Tl₂GeS (I4̄2d) by r²SCAN (remark: without LO-TO splitting) -> highest Γ-point phonon frequency 210 1/cm
Al₃P₂N (P4̄m2) by r²SCAN (remark: without LO-TO splitting) -> highest Γ-point phonon frequency 593 1/cm
Ca2ScBiO6 (R-3) by HSE (remark: without LO-TO splitting) -> highest Γ-point phonon frequency 714 1/cm
Cu3Ga (Fm-3m) by GGA-PBEsol (remark: without LO-TO splitting) -> highest Γ-point phonon frequency 218 1/cm
SnTaNbO₆ (Cm), ε_biax = +0.5% in the (001) plane by HSE (remark: without LO-TO splitting) -> highest Γ-point phonon frequency 889 1/cm
Zr2Se (P-3m1) by SevenNet-l3i5 (machine-learned potential) (remark: without LO-TO splitting) -> highest Γ-point phonon frequency 208 1/cm
Pb₂CoZnO₂Se₂ (P3m1) by SevenNet-0 (machine-learned potential) (remark: not the ground state; without LO-TO splitting) -> highest Γ-point phonon frequency 478 1/cm
AgCuIn2Te4 (I-42m), -2% biaxial strain in the (001) plane by N12 (remark: without LO-TO splitting) -> highest Γ-point phonon frequency 178 1/cm
ScY₂Ga₂N₅ (R3m) by GGA-PBEsol (remark: without LO-TO splitting) -> highest Γ-point phonon frequency 682 1/cm
SrZrPd₂ (P4/mmm), ε_biax = -1% in the (001) plane by PET-OMAD-S (machine-learned potential) (remark: without LO-TO splitting) -> highest Γ-point phonon frequency 177 1/cm
YRu₂Ge₂ (I4/mmm), cell parameters taken from CaRu₂Ge₂ by GGA-PBEsol (remark: without LO-TO splitting) -> highest Γ-point phonon frequency 286 1/cm
MgHg₃S₂Se₂ (R3m), cell parameters taken from MgCd₃S₂Se₂ by MACE-MPA-0 (machine-learned potential) (remark: without LO-TO splitting) -> highest Γ-point phonon frequency 282 1/cm